When CsRbGeCl3Br (space group Amm2) is calculated with DFT (PBEsol) (remark: doubtful: the cell and its end members may not have kept one structure), the enthalpy of mixing ΔH_mix from the I4mm end members Cs2GeCl3Br and Rb2GeCl3Br is 1.494 meV/atom.
We ran r2SCAN meta-GGA on orthorhombic RbCs3Ge2Cl6Br2 (space group #38) (remark: doubtful: the cell and its end members may not have kept one structure) and found that its enthalpy of mixing ΔH_mix from the I4mm end members Cs2GeCl3Br and Rb2GeCl3Br is -0.726 meV/atom.